Relaxed structures from a DFT study of the etch step (*O)3SiF + CF4(g) → (*O)2SiF2 + *OCF3 (CF4 breaking the Si-O back bond) on amorphous SiO2 with 4.1 F per nm²

They can include metastable forms, forms that only their symmetry keeps from distorting, and reference structures, such as a clean host or a free molecule. Many lattices were held, and may come from another functional. Learned potentials proposed many of the starting structures, and made any amorphous part.

A slab (1 C, 10 F, 6 H, 54 O and 29 Si atoms), relaxed in r2SCAN+rVV10 with the first 34 atoms held:
100
Lattice="12.0481 0 0 -0.1842 12.0409 0 0 0 25" pbc="T T F"
H 6.495 8.504 6
H 1.397 2.37 6.221
H 5.891 4.253 6.189
H 11.44 11.547 6.235
O 0.269 11.591 6.618
O 0.771 2.226 6.933
O 8.161 3.645 7.092
H 10.633 4.226 7.212
Si 6.606 3.958 7.436
Si 6.571 8.685 7.449
Si 0.771 0.764 7.654
O 7.192 10.182 7.744
H 2.94 4.14 7.884
Si 9.444 3.98 8.027
O 5.941 2.668 8.148
O 7.549 7.546 8.092
O 5.076 8.57 8.086
O 2.237 0.405 8.21
O 6.488 5.182 8.481
O 9.145 0.083 8.704
O 11.695 0.874 8.784
O 9.067 5.368 8.81
O 3.884 10.753 8.875
O 9.703 2.679 8.951
Si 7.654 6.183 8.968
Si 7.948 10.878 9.001
Si 3.326 0.06 9.347
Si 10.2 1.178 9.301
Si 4.285 9.267 9.312
O 8.806 9.659 9.647
O 2.968 8.441 9.835
O 6.863 11.426 10.101
O 5.329 9.28 10.562
O 2.308 11.819 10.685
Si 3.011 4.297 9.327
O 3.006 5.892 9.468
O 4.472 1.163 9.66
Si 5.358 2.517 9.663
O 4.379 3.749 9.99
O 1.797 3.584 10.133
O 7.307 6.454 10.52
Si 2.846 7.024 10.577
O 6.529 2.626 10.794
O 10.344 1.098 10.903
Si 9.178 9.479 11.223
O 1.398 6.801 11.279
O 11.727 3.29 11.542
O 10.658 10.019 11.495
O 4.124 7.036 11.588
Si 1.298 3.313 11.653
O 9.006 7.962 11.739
Si 7.1 11.497 11.711
O 9.042 3.186 11.76
Si 10.456 2.371 11.91
Si 4.97 8.397 11.922
Si 7.609 2.445 11.986
Si 7.663 7.079 11.958
Si 1.996 0.289 12.131
O 7.958 0.871 12.054
O 8.141 10.346 12.103
O 1.946 1.92 12.2
O 0.312 11.811 12.339
O 6.405 7.948 12.522
O 1.712 4.578 12.614
Si 1.177 6.116 12.739
O 5.846 11.371 12.735
Si 11.416 10.6 12.796
O 4.002 9.265 12.878
O 7.99 5.922 13.03
O 11.709 6.099 13.343
O 0.242 9.347 13.322
O 2.737 11.616 13.258
O 10.732 1.831 13.397
O 7.103 2.81 13.489
O 1.929 7.178 13.727
O 10.375 11.245 13.876
F 4.451 5.107 13.989
Si 3.354 10.285 13.961
F 3.796 3.051 14.173
Si 1.138 8.474 14.354
Si 5.894 11.393 14.38
Si 10.282 0.703 14.452
Si 8.548 5.658 14.507
F 9.208 4.223 14.554
O 8.753 1.03 14.833
Si 7.398 1.912 14.825
C 3.989 4.189 14.83
Si 11.306 6.485 14.887
O 9.708 6.695 14.939
O 2.271 9.494 14.88
F 7.113 10.519 14.857
O 4.535 10.76 14.944
O 6.197 0.844 14.953
F 2.841 4.602 15.349
O 0.061 7.811 15.38
F 7.373 5.727 15.535
F 11.161 0.858 15.746
F 4.865 3.992 15.798
F 11.712 5.291 15.826
F 7.375 2.851 16.076

A slab (1 C, 10 F, 6 H, 54 O and 29 Si atoms), relaxed in r2SCAN+rVV10 with the first 34 atoms held:
100
Lattice="12.0481 0 0 -0.1842 12.0409 0 0 0 25" pbc="T T F"
H 6.495 8.504 6
H 1.397 2.37 6.221
H 5.891 4.253 6.189
H 11.44 11.547 6.235
O 0.269 11.591 6.618
O 0.771 2.226 6.933
O 8.161 3.645 7.092
H 10.633 4.226 7.212
Si 6.606 3.958 7.436
Si 6.571 8.685 7.449
Si 0.771 0.764 7.654
O 7.192 10.182 7.744
H 2.94 4.14 7.884
Si 9.444 3.98 8.027
O 5.941 2.668 8.148
O 7.549 7.546 8.092
O 5.076 8.57 8.086
O 2.237 0.405 8.21
O 6.488 5.182 8.481
O 9.145 0.083 8.704
O 11.695 0.874 8.784
O 9.067 5.368 8.81
O 3.884 10.753 8.875
O 9.703 2.679 8.951
Si 7.654 6.183 8.968
Si 7.948 10.878 9.001
Si 3.326 0.06 9.347
Si 10.2 1.178 9.301
Si 4.285 9.267 9.312
O 8.806 9.659 9.647
O 2.968 8.441 9.835
O 6.863 11.426 10.101
O 5.329 9.28 10.562
O 2.308 11.819 10.685
Si 2.936 4.275 9.35
O 2.968 5.871 9.498
Si 5.33 2.522 9.634
O 4.485 1.146 9.659
O 4.305 3.703 9.998
O 1.703 3.587 10.181
O 7.353 6.484 10.524
O 6.595 2.692 10.631
Si 2.864 7.026 10.595
O 10.257 1.043 10.905
Si 9.282 9.533 11.198
O 1.452 6.801 11.359
O 10.833 9.899 11.383
O 4.162 7.042 11.578
Si 1.281 3.259 11.728
Si 7.16 11.537 11.708
O 11.715 3.077 11.793
O 9.007 8.059 11.778
Si 7.532 2.55 11.928
O 9.037 3.144 11.87
Si 4.994 8.407 11.926
Si 10.376 2.203 12.038
Si 7.699 7.125 11.961
Si 2.055 0.284 12.149
O 8.418 10.598 12.051
O 7.711 0.983 12.177
O 2.033 1.907 12.238
O 0.359 11.805 12.321
O 6.432 7.977 12.52
O 1.696 4.533 12.665
Si 11.643 10.43 12.674
Si 1.23 6.085 12.801
O 5.995 11.116 12.755
O 4.033 9.249 12.913
F 4.944 2.064 13.015
F 4.822 4.233 13.023
O 8.05 5.971 13.022
O 0.617 9.243 13.062
O 6.809 3.277 13.217
O 2.795 11.612 13.271
O 11.746 6.133 13.36
O 10.395 1.485 13.476
C 5.506 3.198 13.523
O 2.03 7.066 13.839
O 10.659 10.87 13.892
Si 3.435 10.305 13.991
Si 1.289 8.452 14.317
Si 6.123 11.058 14.382
Si 10.692 0.311 14.54
F 9.31 4.234 14.469
Si 8.616 5.647 14.484
F 5.336 3.178 14.837
F 7.061 9.857 14.788
Si 11.335 6.581 14.882
O 2.366 9.494 14.918
O 4.638 10.81 14.943
O 6.94 0.359 14.998
O 9.732 6.721 14.952
F -0.001 0.657 15.268
O 0.062 7.96 15.271
F 7.441 5.625 15.515
O 9.518 0.278 15.633
F 11.798 5.457 15.883
Si 8.065 0.794 16.067
F 8.038 2.355 16.181
F 7.724 0.186 17.47

A slab (1 C, 10 F, 6 H, 54 O and 29 Si atoms), relaxed in r2SCAN+rVV10 with the first 34 atoms held:
100
Lattice="12.0481 0 0 -0.1842 12.0409 0 0 0 25" pbc="T T F"
H 6.495 8.504 6
H 1.397 2.37 6.221
H 5.891 4.253 6.189
H 11.44 11.547 6.235
O 0.269 11.591 6.618
O 0.771 2.226 6.933
O 8.161 3.645 7.092
H 10.633 4.226 7.212
Si 6.606 3.958 7.436
Si 6.571 8.685 7.449
Si 0.771 0.764 7.654
O 7.192 10.182 7.744
H 2.94 4.14 7.884
Si 9.444 3.98 8.027
O 5.941 2.668 8.148
O 7.549 7.546 8.092
O 5.076 8.57 8.086
O 2.237 0.405 8.21
O 6.488 5.182 8.481
O 9.145 0.083 8.704
O 11.695 0.874 8.784
O 9.067 5.368 8.81
O 3.884 10.753 8.875
O 9.703 2.679 8.951
Si 7.654 6.183 8.968
Si 7.948 10.878 9.001
Si 3.326 0.06 9.347
Si 10.2 1.178 9.301
Si 4.285 9.267 9.312
O 8.806 9.659 9.647
O 2.968 8.441 9.835
O 6.863 11.426 10.101
O 5.329 9.28 10.562
O 2.308 11.819 10.685
Si 3.01 4.295 9.328
O 3.001 5.89 9.468
O 4.472 1.163 9.659
Si 5.358 2.517 9.663
O 4.379 3.748 9.991
O 1.797 3.58 10.134
O 7.307 6.454 10.52
Si 2.845 7.024 10.576
O 6.533 2.627 10.79
O 10.343 1.098 10.903
Si 9.18 9.479 11.223
O 1.398 6.803 11.281
O 11.73 3.286 11.547
O 10.662 10.016 11.493
O 4.125 7.035 11.584
Si 1.3 3.312 11.656
O 9.005 7.963 11.738
Si 7.101 11.497 11.71
O 9.043 3.185 11.764
Si 10.456 2.368 11.913
Si 4.969 8.396 11.921
Si 7.608 2.446 11.986
Si 7.663 7.08 11.958
Si 1.998 0.289 12.132
O 7.956 0.872 12.057
O 8.145 10.349 12.101
O 1.953 1.921 12.206
O 0.312 11.814 12.341
O 6.403 7.948 12.523
O 1.715 4.579 12.613
Si 1.178 6.117 12.74
O 5.846 11.364 12.732
Si 11.415 10.602 12.796
O 3.998 9.263 12.876
O 7.99 5.923 13.031
O 11.711 6.096 13.346
O 0.241 9.351 13.327
O 2.737 11.615 13.26
O 10.729 1.83 13.401
O 7.098 2.811 13.487
O 1.929 7.181 13.727
O 10.367 11.246 13.871
F 4.452 5.212 13.989
Si 3.354 10.283 13.961
F 3.905 3.125 14.159
Si 1.138 8.476 14.356
Si 5.895 11.387 14.377
Si 10.275 0.702 14.454
Si 8.54 5.673 14.514
F 9.183 4.232 14.582
O 8.748 1.037 14.837
Si 7.389 1.913 14.824
C 4.027 4.27 14.821
O 6.193 0.84 14.947
Si 11.305 6.486 14.888
O 9.709 6.705 14.935
O 2.271 9.495 14.883
F 7.117 10.517 14.852
O 4.539 10.752 14.942
F 2.85 4.618 15.323
O 0.063 7.809 15.382
F 7.365 5.771 15.539
F 11.151 0.847 15.751
F 4.896 4.119 15.804
F 11.7 5.291 15.831
F 7.351 2.853 16.074

A slab (1 C, 10 F, 6 H, 54 O and 29 Si atoms), relaxed in r2SCAN+rVV10 with the first 34 atoms held:
100
Lattice="12.0481 0 0 -0.1842 12.0409 0 0 0 25" pbc="T T F"
H 6.495 8.504 6
H 1.397 2.37 6.221
H 5.891 4.253 6.189
H 11.44 11.547 6.235
O 0.269 11.591 6.618
O 0.771 2.226 6.933
O 8.161 3.645 7.092
H 10.633 4.226 7.212
Si 6.606 3.958 7.436
Si 6.571 8.685 7.449
Si 0.771 0.764 7.654
O 7.192 10.182 7.744
H 2.94 4.14 7.884
Si 9.444 3.98 8.027
O 5.941 2.668 8.148
O 7.549 7.546 8.092
O 5.076 8.57 8.086
O 2.237 0.405 8.21
O 6.488 5.182 8.481
O 9.145 0.083 8.704
O 11.695 0.874 8.784
O 9.067 5.368 8.81
O 3.884 10.753 8.875
O 9.703 2.679 8.951
Si 7.654 6.183 8.968
Si 7.948 10.878 9.001
Si 3.326 0.06 9.347
Si 10.2 1.178 9.301
Si 4.285 9.267 9.312
O 8.806 9.659 9.647
O 2.968 8.441 9.835
O 6.863 11.426 10.101
O 5.329 9.28 10.562
O 2.308 11.819 10.685
Si 3.007 4.294 9.327
O 2.997 5.889 9.47
O 4.472 1.164 9.66
Si 5.358 2.518 9.664
O 4.377 3.749 9.99
O 1.795 3.577 10.131
O 7.307 6.453 10.52
Si 2.844 7.025 10.577
O 6.528 2.63 10.797
O 10.343 1.097 10.902
Si 9.18 9.478 11.222
O 1.397 6.807 11.284
O 11.725 3.289 11.545
O 10.664 10.009 11.491
O 4.125 7.035 11.585
Si 1.296 3.31 11.653
O 9.004 7.962 11.738
Si 7.101 11.496 11.711
O 9.042 3.184 11.766
Si 10.455 2.367 11.913
Si 4.969 8.396 11.921
Si 7.607 2.446 11.99
Si 7.662 7.079 11.959
Si 1.996 0.287 12.132
O 7.956 0.872 12.054
O 8.146 10.349 12.101
O 1.943 1.918 12.203
O 0.313 11.806 12.336
O 6.402 7.948 12.523
O 1.714 4.578 12.608
Si 1.178 6.115 12.74
O 5.848 11.366 12.735
Si 11.42 10.592 12.792
O 3.998 9.264 12.875
O 7.989 5.923 13.032
O 11.711 6.097 13.345
O 0.249 9.34 13.318
O 2.735 11.616 13.26
O 10.736 1.822 13.397
O 7.106 2.806 13.496
O 1.933 7.172 13.732
F 4.576 5.127 13.936
O 10.378 11.234 13.873
F 3.906 3.072 14.046
Si 3.354 10.283 13.961
Si 10.287 0.691 14.45
Si 1.142 8.471 14.356
Si 5.896 11.386 14.38
Si 8.551 5.66 14.508
F 9.212 4.226 14.555
C 4.095 4.188 14.74
O 8.757 1.015 14.828
Si 7.406 1.902 14.829
Si 11.307 6.485 14.888
O 9.71 6.698 14.937
O 2.273 9.492 14.883
F 7.113 10.507 14.853
O 4.536 10.756 14.943
O 6.203 0.836 14.956
F 2.943 4.591 15.256
O 0.063 7.809 15.382
F 7.38 5.729 15.54
F 11.163 0.844 15.745
F 4.955 3.955 15.716
F 11.709 5.29 15.828
F 7.399 2.835 16.084

A slab (1 C, 10 F, 6 H, 54 O and 29 Si atoms), relaxed in r2SCAN+rVV10 with the first 34 atoms held:
100
Lattice="12.0481 0 0 -0.1842 12.0409 0 0 0 25" pbc="T T F"
H 6.495 8.504 6
H 1.397 2.37 6.221
H 5.891 4.253 6.189
H 11.44 11.547 6.236
O 0.269 11.591 6.618
O 0.771 2.226 6.933
O 8.161 3.645 7.092
H 10.633 4.226 7.212
Si 6.606 3.958 7.436
Si 6.571 8.685 7.449
Si 0.771 0.764 7.654
O 7.192 10.182 7.744
H 2.94 4.14 7.884
Si 9.444 3.98 8.027
O 5.941 2.668 8.148
O 7.549 7.546 8.092
O 5.076 8.57 8.086
O 2.237 0.405 8.21
O 6.488 5.182 8.481
O 9.145 0.083 8.704
O 11.695 0.874 8.784
O 9.067 5.368 8.81
O 3.884 10.753 8.875
O 9.703 2.679 8.951
Si 7.654 6.183 8.968
Si 7.948 10.878 9.001
Si 3.326 0.06 9.347
Si 10.2 1.178 9.301
Si 4.285 9.267 9.312
O 8.806 9.659 9.647
O 2.968 8.441 9.835
O 6.863 11.426 10.101
O 5.329 9.28 10.562
O 2.308 11.819 10.685
Si 3.013 4.297 9.329
O 3.009 5.893 9.465
O 4.471 1.163 9.659
Si 5.359 2.516 9.661
O 4.382 3.748 9.99
O 1.803 3.591 10.146
O 7.308 6.456 10.52
Si 2.848 7.023 10.576
O 6.539 2.623 10.781
O 10.346 1.1 10.903
Si 9.182 9.481 11.223
O 1.404 6.796 11.284
O 10.661 10.023 11.497
O 11.736 3.284 11.553
O 4.128 7.033 11.586
Si 1.306 3.316 11.668
O 9.008 7.964 11.738
Si 7.102 11.497 11.709
O 9.047 3.187 11.757
Si 10.458 2.37 11.914
Si 4.971 8.397 11.921
Si 7.613 2.446 11.978
Si 7.665 7.082 11.958
Si 1.998 0.29 12.133
O 7.959 0.871 12.057
O 8.145 10.349 12.101
O 1.963 1.924 12.213
O 0.31 11.823 12.345
O 6.406 7.951 12.522
O 1.714 4.579 12.634
Si 1.178 6.117 12.746
O 5.844 11.363 12.725
Si 11.408 10.614 12.801
O 3.995 9.26 12.874
O 7.989 5.925 13.031
O 11.707 6.104 13.345
O 0.234 9.363 13.338
O 2.735 11.612 13.258
O 10.721 1.837 13.405
O 7.093 2.817 13.471
O 1.923 7.186 13.732
O 10.356 11.259 13.872
Si 3.352 10.279 13.958
Si 1.132 8.481 14.361
Si 5.894 11.39 14.37
Si 10.262 0.714 14.46
Si 8.531 5.68 14.518
F 9.165 4.236 14.595
O 8.737 1.061 14.849
Si 7.371 1.927 14.815
F 7.121 10.526 14.844
O 6.182 0.846 14.93
Si 11.299 6.491 14.887
O 9.702 6.709 14.936
O 2.271 9.495 14.886
O 4.54 10.75 14.934
O 0.057 7.813 15.385
F 7.353 5.791 15.538
F 11.137 0.853 15.757
F 11.693 5.294 15.828
F 7.291 2.88 16.054
F 5.473 8.918 17.151
F 5.722 11.022 17.6
F 3.769 10.099 17.775
C 5.07 9.912 17.929
F 5.328 9.614 19.193

A slab (1 C, 10 F, 6 H, 54 O and 29 Si atoms), relaxed in r2SCAN+rVV10 with the first 34 atoms held:
100
Lattice="12.0481 0 0 -0.1842 12.0409 0 0 0 25" pbc="T T F"
H 6.495 8.504 6
H 1.397 2.37 6.221
H 5.891 4.253 6.189
H 11.44 11.547 6.235
O 0.269 11.591 6.618
O 0.771 2.226 6.933
O 8.161 3.645 7.092
H 10.633 4.226 7.212
Si 6.606 3.958 7.436
Si 6.571 8.685 7.449
Si 0.771 0.764 7.654
O 7.192 10.182 7.744
H 2.94 4.14 7.884
Si 9.444 3.98 8.027
O 5.941 2.668 8.148
O 7.549 7.546 8.092
O 5.076 8.57 8.086
O 2.237 0.405 8.21
O 6.488 5.182 8.481
O 9.145 0.083 8.704
O 11.695 0.874 8.784
O 9.067 5.368 8.81
O 3.884 10.753 8.875
O 9.703 2.679 8.951
Si 7.654 6.183 8.968
Si 7.948 10.878 9.001
Si 3.326 0.06 9.347
Si 10.2 1.178 9.301
Si 4.285 9.267 9.312
O 8.806 9.659 9.647
O 2.968 8.441 9.835
O 6.863 11.426 10.101
O 5.329 9.28 10.562
O 2.308 11.819 10.685
Si 3.013 4.298 9.327
O 3.012 5.894 9.466
O 4.472 1.163 9.659
Si 5.358 2.516 9.661
O 4.38 3.748 9.991
O 1.798 3.593 10.138
O 7.309 6.456 10.52
Si 2.849 7.023 10.577
O 6.536 2.623 10.783
O 10.347 1.1 10.903
Si 9.181 9.483 11.223
O 1.403 6.794 11.282
O 11.732 3.289 11.548
O 10.659 10.028 11.499
O 4.127 7.035 11.59
Si 1.303 3.316 11.659
O 9.01 7.965 11.737
Si 7.101 11.498 11.71
O 9.045 3.189 11.752
Si 10.457 2.373 11.91
Si 4.971 8.398 11.922
Si 7.613 2.446 11.977
Si 7.667 7.082 11.958
Si 1.999 0.291 12.133
O 7.96 0.871 12.056
O 8.141 10.347 12.102
O 1.957 1.923 12.2
O 0.313 11.819 12.35
O 6.407 7.95 12.522
O 1.716 4.577 12.627
Si 1.181 6.116 12.745
O 5.843 11.366 12.727
Si 11.406 10.614 12.805
O 3.999 9.264 12.876
O 7.996 5.926 13.03
O 11.712 6.097 13.349
O 0.224 9.359 13.342
O 2.742 11.62 13.26
O 10.72 1.842 13.403
O 7.101 2.818 13.472
O 1.925 7.188 13.727
O 10.356 11.264 13.875
F 4.124 3.18 14.017
Si 3.354 10.284 13.961
Si 1.132 8.481 14.359
Si 5.893 11.391 14.371
Si 10.264 0.72 14.46
Si 8.538 5.673 14.516
F 9.175 4.229 14.588
Si 7.373 1.929 14.816
F 7.121 10.529 14.847
O 6.184 0.846 14.933
O 8.74 1.065 14.854
Si 11.307 6.483 14.892
O 9.71 6.698 14.944
O 2.268 9.5 14.881
O 4.54 10.752 14.941
F 2.313 2.739 15.123
C 3.454 3.413 15.141
F 3.2 4.711 15.24
O 0.064 7.806 15.388
F 7.355 5.775 15.532
F 11.146 0.863 15.753
F 11.71 5.285 15.83
F 7.287 2.883 16.054
F 4.183 3.025 16.173

A slab (1 C, 10 F, 6 H, 54 O and 29 Si atoms), relaxed in r2SCAN+rVV10 with the first 34 atoms held:
100
Lattice="12.0481 0 0 -0.1842 12.0409 0 0 0 25" pbc="T T F"
H 6.495 8.504 6
H 1.397 2.37 6.221
H 5.891 4.253 6.189
H 11.44 11.547 6.235
O 0.269 11.591 6.618
O 0.771 2.226 6.933
O 8.161 3.645 7.092
H 10.633 4.226 7.212
Si 6.606 3.958 7.436
Si 6.571 8.685 7.449
Si 0.771 0.764 7.654
O 7.192 10.182 7.744
H 2.94 4.14 7.884
Si 9.444 3.98 8.027
O 5.941 2.668 8.148
O 7.549 7.546 8.092
O 5.076 8.57 8.086
O 2.237 0.405 8.21
O 6.488 5.182 8.481
O 9.145 0.083 8.704
O 11.695 0.874 8.784
O 9.067 5.368 8.81
O 3.884 10.753 8.875
O 9.703 2.679 8.951
Si 7.654 6.183 8.968
Si 7.948 10.878 9.001
Si 3.326 0.06 9.347
Si 10.2 1.178 9.301
Si 4.285 9.267 9.312
O 8.806 9.659 9.647
O 2.968 8.441 9.835
O 6.863 11.426 10.101
O 5.329 9.28 10.562
O 2.308 11.819 10.685
Si 2.959 4.265 9.353
O 2.975 5.864 9.495
Si 5.348 2.512 9.639
O 4.481 1.148 9.659
O 4.333 3.706 10.008
O 1.73 3.564 10.178
O 7.329 6.471 10.522
O 6.622 2.626 10.627
Si 2.866 7.021 10.588
O 10.257 1.045 10.908
Si 9.221 9.518 11.217
O 1.45 6.796 11.346
O 10.761 9.91 11.434
O 4.167 7.034 11.57
Si 1.289 3.245 11.721
Si 7.119 11.554 11.711
O 11.722 3.077 11.771
O 8.994 8.024 11.765
O 9.044 3.156 11.882
Si 4.989 8.404 11.924
Si 10.378 2.214 12.032
Si 7.539 2.545 11.956
Si 7.676 7.109 11.958
Si 2.036 0.265 12.146
O 8.285 10.511 12.086
O 7.778 0.97 12.208
O 2.02 1.886 12.243
O 0.339 11.78 12.287
O 6.426 7.984 12.527
O 1.698 4.524 12.651
Si 11.624 10.419 12.691
O 5.834 11.302 12.672
Si 1.224 6.071 12.783
O 4.014 9.234 12.903
O 8.011 5.962 13.032
O 0.591 9.226 13.075
O 6.737 3.231 13.173
O 11.738 6.117 13.339
O 2.761 11.58 13.271
O 10.416 1.519 13.49
F 4.214 3.224 13.742
O 2.025 7.048 13.823
O 10.692 10.904 13.938
Si 3.414 10.272 13.99
Si 5.635 2.796 14.258
Si 1.279 8.422 14.317
Si 5.784 11.704 14.262
Si 10.873 0.375 14.521
O 5.647 1.215 14.488
Si 8.478 5.804 14.557
F 8.926 4.317 14.785
Si 11.313 6.561 14.857
O 9.721 6.772 14.909
O 2.358 9.458 14.924
O 4.614 10.817 14.921
F 7.157 11.338 14.928
F 0.275 0.729 15.033
O 0.065 7.916 15.277
F 7.292 6.148 15.517
F 5.898 3.555 15.599
O 9.871 0.327 15.807
F 8.244 1.838 15.8
F 11.718 5.408 15.848
C 9.316 1.357 16.46
F 10.178 2.378 16.615
F 8.91 0.962 17.661

A slab (1 C, 10 F, 6 H, 54 O and 29 Si atoms), relaxed in r2SCAN+rVV10 with the first 34 atoms held:
100
Lattice="12.0481 0 0 -0.1842 12.0409 0 0 0 25" pbc="T T F"
H 6.495 8.504 6
H 1.397 2.37 6.221
H 5.891 4.253 6.189
H 11.44 11.547 6.235
O 0.269 11.591 6.618
O 0.771 2.226 6.933
O 8.161 3.645 7.092
H 10.633 4.226 7.212
Si 6.606 3.958 7.436
Si 6.571 8.685 7.449
Si 0.771 0.764 7.654
O 7.192 10.182 7.744
H 2.94 4.14 7.884
Si 9.444 3.98 8.027
O 5.941 2.668 8.148
O 7.549 7.546 8.092
O 5.076 8.57 8.086
O 2.237 0.405 8.21
O 6.488 5.182 8.481
O 9.145 0.083 8.704
O 11.695 0.874 8.784
O 9.067 5.368 8.81
O 3.884 10.753 8.875
O 9.703 2.679 8.951
Si 7.654 6.183 8.968
Si 7.948 10.878 9.001
Si 3.326 0.06 9.347
Si 10.2 1.178 9.301
Si 4.285 9.267 9.312
O 8.806 9.659 9.647
O 2.968 8.441 9.835
O 6.863 11.426 10.101
O 5.329 9.28 10.562
O 2.308 11.819 10.685
Si 2.957 4.27 9.352
O 2.982 5.867 9.498
Si 5.346 2.513 9.64
O 4.482 1.147 9.659
O 4.328 3.704 10.007
O 1.724 3.576 10.175
O 7.333 6.468 10.524
O 6.617 2.635 10.633
Si 2.867 7.023 10.591
O 10.267 1.055 10.907
Si 9.235 9.512 11.211
O 1.449 6.799 11.345
O 10.772 9.917 11.422
O 4.164 7.041 11.578
Si 1.286 3.256 11.719
Si 7.133 11.543 11.709
O 11.718 3.099 11.77
O 9.007 8.017 11.76
O 9.037 3.164 11.885
Si 4.993 8.408 11.927
Si 10.378 2.228 12.029
Si 7.538 2.532 11.955
Si 7.684 7.108 11.959
Si 2.041 0.274 12.146
O 8.298 10.501 12.08
O 7.808 0.96 12.174
O 2.018 1.896 12.234
O 0.345 11.79 12.311
O 6.434 7.987 12.523
O 1.706 4.532 12.652
Si 11.611 10.435 12.695
O 5.876 11.292 12.708
Si 1.227 6.08 12.785
O 4.032 9.249 12.91
O 8.012 5.963 13.04
O 0.569 9.238 13.092
O 6.721 3.155 13.198
O 11.741 6.118 13.343
O 2.777 11.599 13.269
O 10.427 1.537 13.485
O 2.025 7.064 13.82
O 10.644 10.919 13.915
F 4.298 2.775 14.011
Si 3.424 10.29 13.991
Si 1.275 8.434 14.322
Si 5.917 11.548 14.329
Si 5.811 2.607 14.404
Si 10.781 0.377 14.532
Si 8.451 5.826 14.578
O 6.118 1.065 14.712
F 8.828 4.325 14.851
Si 11.318 6.557 14.864
O 9.725 6.754 14.923
O 2.359 9.474 14.916
O 4.615 10.827 14.938
F 7.212 10.882 14.914
F 0.143 0.678 15.173
O 0.069 7.913 15.285
F 7.267 6.245 15.511
O 9.633 0.49 15.685
F 6.077 3.469 15.68
F 11.732 5.401 15.848
F 9.537 10.564 16.731
C 9.36 11.888 16.864
F 8.342 0.061 17.391
F 10.465 0.29 17.733

A slab (1 C, 10 F, 6 H, 54 O and 29 Si atoms), relaxed in r2SCAN+rVV10 with the first 34 atoms held:
100
Lattice="12.0481 0 0 -0.1842 12.0409 0 0 0 25" pbc="T T F"
H 6.495 8.504 6
H 1.397 2.37 6.221
H 5.891 4.253 6.189
H 11.44 11.547 6.236
O 0.269 11.59 6.618
O 0.771 2.226 6.933
O 8.161 3.645 7.092
H 10.634 4.226 7.212
Si 6.606 3.958 7.436
Si 6.571 8.685 7.449
Si 0.771 0.764 7.654
O 7.192 10.182 7.744
H 2.94 4.14 7.884
Si 9.444 3.98 8.027
O 5.941 2.668 8.148
O 7.549 7.546 8.092
O 5.076 8.57 8.086
O 2.237 0.405 8.21
O 6.488 5.182 8.481
O 9.145 0.083 8.704
O 11.695 0.874 8.784
O 9.067 5.368 8.81
O 3.884 10.753 8.875
O 9.703 2.679 8.951
Si 7.654 6.183 8.968
Si 7.948 10.878 9
Si 3.326 0.06 9.346
Si 10.2 1.178 9.301
Si 4.285 9.267 9.312
O 8.806 9.659 9.647
O 2.968 8.441 9.835
O 6.863 11.426 10.101
O 5.329 9.28 10.562
O 2.308 11.819 10.685
Si 2.935 4.275 9.348
O 2.963 5.872 9.496
Si 5.329 2.523 9.635
O 4.484 1.146 9.658
O 4.303 3.705 9.996
O 1.702 3.585 10.176
O 7.353 6.482 10.524
O 6.584 2.69 10.645
Si 2.862 7.026 10.594
O 10.256 1.042 10.905
Si 9.279 9.531 11.198
O 1.449 6.804 11.357
O 10.83 9.899 11.386
O 4.161 7.041 11.578
Si 1.279 3.259 11.723
Si 7.158 11.537 11.709
O 11.714 3.079 11.786
O 9.007 8.055 11.776
Si 7.532 2.549 11.934
O 9.036 3.144 11.866
Si 4.993 8.406 11.926
Si 10.376 2.205 12.035
Si 7.698 7.123 11.961
Si 2.053 0.284 12.148
O 8.411 10.592 12.053
O 7.717 0.981 12.178
O 2.032 1.908 12.235
O 0.355 11.806 12.318
O 6.431 7.977 12.519
O 1.695 4.534 12.659
Si 11.639 10.433 12.676
Si 1.228 6.085 12.798
O 5.99 11.125 12.756
O 4.033 9.249 12.913
F 4.851 4.25 13.005
O 8.047 5.972 13.025
F 4.942 2.083 13.114
O 0.612 9.246 13.067
O 6.826 3.275 13.233
O 2.789 11.609 13.27
O 11.745 6.131 13.358
O 10.401 1.492 13.476
C 5.526 3.232 13.556
O 2.029 7.066 13.836
O 10.655 10.877 13.893
Si 3.432 10.305 13.991
Si 1.288 8.45 14.318
Si 6.119 11.066 14.384
Si 10.692 0.318 14.542
F 9.304 4.234 14.473
Si 8.612 5.648 14.487
F 7.055 9.861 14.786
F 5.371 3.288 14.87
Si 11.335 6.577 14.882
O 2.366 9.491 14.919
O 4.634 10.814 14.942
O 6.935 0.364 15.006
O 9.733 6.719 14.953
F -0.003 0.66 15.274
O 0.063 7.955 15.273
F 7.437 5.632 15.519
O 9.515 0.292 15.632
F 11.798 5.451 15.88
Si 8.062 0.803 16.072
F 8.029 2.364 16.183
F 7.731 0.197 17.478
